formula  space group  system  functional  remark  volume per atom [Å^3/atom]
ZnBeSe2  #122  -  SevenNet-l3i5 (machine-learned potential)  -  20.4
Sn2Y2La2O  #139  -  DFT-PBEsol  -  26.0
Cd2Mg2CsP3  #166  -  r²SCAN0  -  25.3
AlMnCo2  #123  -  DFT-HSE06  doubtful  12.7
GaCu3S4  #121  -  MACE-MPA-0 (machine-learned potential)  -  18.6
Zn3AuMg2  #166  -  DFT-r2SCAN  -  16.5
AlGa2AsSb2  #156  -  DFT-r2SCAN  -  27.0
AgHg2GaS4  I-42m  +1% biaxial strain in the (001) plane  HISS+SOC  -  23.4
Mn2Fe2N  P4/mmm  -  MACE-MPA-0 (machine-learned potential)  -  10.4
GaIn3AsPSb2  #8  -  DFT-PBEsol  -  29.0
GaTaO4  Cmmm  -  DFT-r2SCAN  -  10.9
CdSiN2  #122  -1.5% biaxial strain in the (001) plane  DFT-r2SCAN  -  11.7
ordered Mg0.75Hg0.25Se  #221  -  PET-OMat-S (machine-learned potential)  -  22.0
GaCsSe2  #15  -  DFT (LDA)  -  31.5
δ-Al3Pd2  -  -  r²SCAN-L  -  16.0
Pt2B  P4/mmm  -  DFT-HSE06  -  12.8
CoRuZrP2  #119  -  DFT-r2SCAN  -  13.6
Zr2VMo  Fm-3m  -  DFT-r2SCAN  not the ground state  18.9
Co2FeGe  #123  -  DFT-r2SCAN  -  11.7
Nb2ZrCN2  #44  -  DFT-PBEsol  -  11.2
InY5N6  #10  -  PET-MAD-S 1.6 (machine-learned potential)  -  14.4
Zn4S2SeTe  #6  -  PET-OMat-S (machine-learned potential)  -  23.2
Al2S2ClBr  Cm  +2.4% biaxial strain in the (010) plane  rVV10  -  26.1
AgMo  #38  -  DFT-r2SCAN  -  16.6